Calculated properties

NiPt2Sn8 in P-1, No. 2 by r²SCAN → (ρλ)_max (worst transport axis) 28.0 ×10⁻¹⁶ Ω m²
FrK2As in Fm-3m, No. 225 by r2SCAN+rVV10 → ⟨q_Bader⟩(Fr) 0.60 e, ⟨q_Bader⟩(K) 0.71 e, ⟨q_Bader⟩(As) -2.02 e
Rb2NaZn2F7 in I4/mmm, No. 139 by r2SCAN shifted to the HSE06 gap → lowest photon energy with direct absorption coefficient α_dir ≥ 1 μm⁻¹ 8.12 eV, calculated excess of the optical onset over the energy gap 1.76 eV, lowest photon energy with direct absorption coefficient α_dir ≥ 10 μm⁻¹ 8.45 eV, α_dir(589 nm) 0.00 per μm, ideal PCE at 0.5 μm absorber thickness (direct transitions only) 0.0 %
CuInS2 in P3m1, No. 156 by r²SCAN → absorption cross section per unit volume of a small sphere in water from 400 to 700 nm 7.5 μm²/μm³, absorption cross section per unit volume of a small sphere in water from 700 to 1350 nm 1.9 μm²/μm³
La5PtCu2 in I4/mcm, No. 140 by r²SCAN → density of states at the Fermi level 0.79 per eV per atom
Ba2MgZnSb4 in I-4m2 by r2SCAN+rVV10 → average interband contribution to Im(ε) in the 800–2500 nm range 5.4
FrRuS2 in Immm, No. 71 by r2SCAN+rVV10 shifted to the HSE06 gap → long-wavelength index of refraction 2.96, high-frequency relative permittivity 8.75, real part of the complex refractive index at 589 nm 2.81, long-wavelength Δn 1.157, optical birefringence at 589 nm 1.695, lowest photon energy with direct absorption coefficient α_dir ≥ 1 μm⁻¹ 1.19 eV
TiCuGeAs in P4/nmm, No. 129 by r²SCAN → mean Ti Bader volume 10.5 Å^3, mean Cu Bader volume 12.0 Å^3, mean Ge Bader volume 17.8 Å^3, mean As Bader volume 20.3 Å^3
MgSn5Te6 in C2/m, No. 12 by r2SCAN shifted to the HSE06 gap+SOC → index of refraction along a at a wavelength of 589 nm 4.00, refractive index along the b axis at 589 nm 4.28, refractive index at 589 nm normal to the ab plane 4.20
NpRu2 in Fd-3m by r²SCAN → partial DOS of Np 6d states at EF per eV and Np atom 0.30, partial DOS of Np 5f states at EF per eV and Np atom 1.06, partial DOS of Ru 4d states at EF per eV and Ru atom 0.67
AuRhSe2 in R-3m by r2SCAN+SOC → valence-band spin splitting 0.00 meV, VB spin-splitting coefficient α 0.00 eV Å, CB spin splitting 0.00 meV, linear spin-splitting coefficient of the conduction band 0.00 eV Å
Li2B24C in P-4n2 by r²SCAN → reflectivity for light of wavelength 450 nm 16 %, reflectivity for light of wavelength 550 nm 17 %, reflectivity for light of wavelength 633 nm 23 %, reflectivity for light of wavelength 650 nm 24 %
TiPtAl in P63/mmc, No. 194 by r²SCAN → bare plasma frequency ωpl 3.43 eV, √⟨v_F²⟩ 3.89 ×10⁵ m/s, ρ0 × λ 17.4 ×10⁻¹⁶ Ω m², ωp,min 3.04 eV, maximum plasma frequency 3.62 eV, product of resistivity and electron mean free path along the most favourable axis 16.2 ×10⁻¹⁶ Ω m²
La3YCu2O8 in P4mm by r²SCAN → net spin moment 0.0 μ_B/atom
Ti4PN3 in P63/mmc, No. 194 by r²SCAN → 3d-projected electron count per Ti site in the occupied bands 2.6, occupied Ti 3d band center relative to the Fermi level -3.54 eV, 3p-projected electron count per P site in the occupied bands 3.7, occupied P 3p band center relative to the Fermi level -3.96 eV, 2p-projected electron count per N site in the occupied bands 4.2, occupied N 2p band center relative to the Fermi level -5.48 eV
Ti5Sb in P-62m, No. 189, 121Sb Mössbauer effect by r²SCAN → Sb Mössbauer shift δ (w.r.t. InSb) 2.77 mm/s, electric quadrupole interaction parameter eQV_zz for antimony 2.91 mm/s, zz component of the Sb electric-field-gradient tensor in its principal axis system -6.64 ×10²¹ V/m², (Vxx − Vyy)/Vzz at the Sb site 0.00